Calculated properties

Formula & Space group & System & Theory & Remark & Formation energy E$_f$ [eV] \\
\hline
hexagonal trinickel nitride & - & neutral $\mathrm{N_{i}}$ center, supercell of 24 atoms, under nickel-rich conditions & PBEsol & - & 1.80 \\
La$_5$Bi$_3$ & P6$_3$/mcm & neutral $\mathrm{La_{i}}$ center, supercell of 32 atoms, under lanthanum-rich conditions & PBEsol & doubtful: it includes the strain energy of another functional's geometry & 1.56 \\
KLaTi$_2$O$_6$ & Cm & neutral $\mathrm{V_{Ti}}$ center (site 1 of 2), 30-atom simulation cell, with respect to the elemental phases & PBE & - & 14.23 \\
W$_2$Se$_3$Te & P3m1 & neutral $\mathrm{V_{W}}$ center (next to 6 Se), 24-atom simulation cell, with respect to the elemental phases & PBE+D3(BJ) & - & 4.76 \\
Mg$_2$Zn$_3$S$_4$Se & Cm & neutral $\mathrm{Se_{S}}$ center (site 2 of 4), 30-atom simulation cell, with respect to the elemental phases & r2SCAN+D4 & doubtful: it includes the strain energy of another functional's geometry & 0.34 \\
WMo3Se6Te2 & P3m1 & neutral W-on-Se antisite (site 2 of 6), 36-atom cell, from the pure elements & PET-OMat-S (machine-learned potential) & doubtful: it includes the strain energy of another functional's geometry & 5.14 \\
Mg$_2$Ag$_3$In$_3$ & P$\bar{6}$m2 & neutral $\mathrm{V_{Mg}}$ center (site 1 of 2), 24-atom simulation cell, with respect to the elemental phases & PBE & - & 0.13 \\
In4P2AsSb & Pm & neutral P-on-As antisite, 32-atom cell, from the pure elements & PBEsol & - & 0.02 \\
InGaPAs & R3m & neutral $\mathrm{V_{In}}$ center, 28-atom simulation cell, with respect to the elemental phases & PBE+D3(BJ) & - & 2.49 \\
InGaNAs & P3m1 & neutral Cu interstitial, 32-atom cell, from the pure elements & PBE+D3(BJ) & doubtful: it includes the strain energy of another functional's geometry & 1.25 \\
Mo2VReS8 & Pmm2 & neutral Mo vacancy (site 2 of 2), 24-atom cell, from the pure elements & rev-vdW-DF2 & - & 5.51 \\
In3Ga3PAs5 & R3 & neutral P-on-In antisite (site 2 of 3), 24-atom cell, from the pure elements & r2SCAN & doubtful: it includes the strain energy of another functional's geometry & 2.22 \\
lunar caustic (AgNO$_3$) & R3c & neutral $\mathrm{V_{Ag}}$ center, 40-atom simulation cell, with respect to the elemental phases & PET-OMat-S+D3(BJ) (machine-learned potential) & - & -0.04 \\
MnPd$_2$Li & Fm$\bar{3}$m & neutral $\mathrm{V_{Pd}}$ center, 32-atom simulation cell, with respect to the elemental phases & r2SCAN & doubtful: it includes the strain energy of another functional's geometry & 1.61 \\
GaB$_5$N$_5$P & P3m1 & neutral $\mathrm{V_{N}}$ center (site 1 of 5), 48-atom simulation cell, with respect to the elemental phases & PBE & - & 3.24 \\
MnFePtNi & P4mm & neutral $\mathrm{V_{Pt}}$ center, 32-atom simulation cell, with respect to the elemental phases & PBEsol & - & 2.53 \\
CdZn3Sn2O8 & Imm2 & neutral Sn interstitial, 28-atom cell, from the pure elements & SevenNet-l3i5+D3(BJ) (machine-learned potential) & - & 3.88 \\
W$_2$SSe$_3$ & P3m1 & neutral $\mathrm{S_{Se}}$ center (site 2 of 3), 24-atom simulation cell, with respect to the elemental phases & rev-vdW-DF2 & - & -0.62 \\
GeHfO$_4$ & P6$_3$mc & neutral $\mathrm{V_{O}}$ center (site 2 of 2), 36-atom simulation cell, with respect to the elemental phases & LAK & doubtful: it includes the strain energy of another functional's geometry & 4.08 \\
Sn$_4$SSe$_7$ & Pm & neutral $\mathrm{V_{Sn}}$ center (site 1 of 4), 24-atom simulation cell, with respect to the elemental phases & PBE+D3(BJ) & - & 2.72 \\
Ti$_2$AlN MAX phase & - & neutral $\mathrm{Al_{Ti}}$ center, 32-atom simulation cell, with respect to the elemental phases & SevenNet-l3i5 (machine-learned potential) & - & 1.57 \\
antifluorite Li2Se & Fm-3m & neutral Se interstitial, 48-atom cell, Se-rich & PBE+D3(BJ) & doubtful: it includes the strain energy of another functional's geometry & 1.43 \\
orthorhombic ruthenium diboride & - & neutral $\mathrm{B_{i}}$ center, supercell of 24 atoms, under boron-rich conditions & AM05 & doubtful: it includes the strain energy of another functional's geometry & 2.51 \\
In$_2$Ga$_4$N$_3$As$_3$ & P3m1 & neutral $\mathrm{As_{In}}$ center (3-fold site), 36-atom simulation cell, with respect to the elemental phases & WC & doubtful: it includes the strain energy of another functional's geometry & 2.13 \\
Ti$_4$C$_3$N & R$\bar{3}$m & neutral $\mathrm{V_{C}}$ center (site 2 of 2), 32-atom simulation cell, with respect to the elemental phases & PBE & - & 1.01 \\
GaAlP$_2$ & P$\bar{4}$m2 & neutral $\mathrm{V_{P}}$ center, 32-atom simulation cell, with respect to the elemental phases & PBE & - & 3.84 \\
Li$_2$Y & Fd$\bar{3}$m & neutral $\mathrm{O_{i}}$ center, supercell of 24 atoms, under yttrium-rich conditions & MACE-MPA-0 (machine-learned potential) & - & -5.79 \\
Ta$_2$Mo$_2$SSe$_7$ & P3m1 & neutral $\mathrm{V_{Mo}}$ center (site 1 of 2), 36-atom simulation cell, with respect to the elemental phases & PBEsol & doubtful: it includes the strain energy of another functional's geometry & 5.35 \\
Ge6TeSe5 & Cm & neutral Ge vacancy (site 4 of 4), 36-atom cell, from the pure elements & MS2 & doubtful: it includes the strain energy of another functional's geometry & 0.49 \\
Rb$_2$SnO$_2$ & P2$_1$2$_1$2$_1$ & neutral $\mathrm{V_{Rb}}$ center (4-fold site), 40-atom simulation cell, with respect to the elemental phases & MACE-MPA-0 (machine-learned potential) & - & 1.46 \\
tetraindium tritelluride (In$_4$Te$_3$) & R$\bar{3}$m & neutral $\mathrm{V_{In}}$ center (next to 3 In and 3 Te), supercell of 28 atoms, under indium-rich conditions & MACE-MPA-0 (machine-learned potential) & - & 0.47 \\
boron subarsenide (B$_6$As) & R$\bar{3}$m & neutral $\mathrm{B_{As}}$ center, supercell of 28 atoms, under arsenic-rich conditions & PBE+D3(BJ) & doubtful: it includes the strain energy of another functional's geometry & 4.26 \\